DFT results

Formula  Space group  System  Method  Remark  Result
TiRh2Si  #139  -  r2SCAN  -  DOS within ~0.2 eV of EF 0.393 states/eV per atom; Fermi velocity averaged over the Fermi surface 2.932 10⁵ m/s
Cu2I3  #9  silver replacing copper (site 2 of 2), 1 in 12  r²SCAN+SOC  -  DOS within ~0.4 eV of EF 0.812 states/eV per atom
Y5IrZn4  #123  (110) face, 4.9 Å film  HSE12  -  DOS within ~0.2 eV of EF 0.736 states/eV per atom
alpha-ferrous molybdate  -  cobalt replacing iron (site 1 of 2), 1 in 4  LDA  -  DOS within ~0.4 eV of EF 0.406 states/eV per atom; spin polarization around the Fermi energy -98.49 %; cell spin magnetic moment 15 μ_B; maximum local spin moment 3.569 μ_B
La2Sn2O7  Fd-3m  Sc substituting for Sn, 1 in 8  PBEsol  -  substitutional energy -2.38 eV
FeCr2Se4  #12  (110) face, 13.6 Å film  PBEsol  -  spin polarization around the Fermi energy 18.45 %; maximum local spin moment 2.794 μ_B
calcium selenate  #64  vanadium replacing selenium, 1 in 4  PBEsol  -  cell spin magnetic moment 1 μ_B; maximum local spin moment 0.201 μ_B
K2VBr6  C2/m  (110) surface, 11.7 Å film  r²SCAN+SOC  doubtful: it includes the strain energy of another functional's geometry  specific surface energy 0.07 J/m2
Fe3Co2Pd  #123  -  PET-OMat-S (machine-learned potential)  without LO-TO splitting  top zone-centre optical mode 260 1/cm
wurtzite-stannite Cu2HgSiS4  -  molybdenum replacing mercury, 1 in 4  r2SCAN  -  length of lattice vector a 7.678 Å; b-axis length 6.391 Å; c-axis lattice parameter 6.183 Å; ⟨d⟩ from the doped site to its 4 NNs 2.416 Å; change in cell volume per atom -1.310 %
Cs3Al2GaBi3H3  #146  -  PBEsol  -  calculated band gap Eg 0.32 eV
Hf4S7Te  #6  bismuth replacing tellurium, 1 in 4  r²SCAN+D3(BJ)  -  calculated largest Eg near the Fermi energy 0.284 eV; calculated highest occupied to lowest unoccupied eigenvalue gap 0.000 eV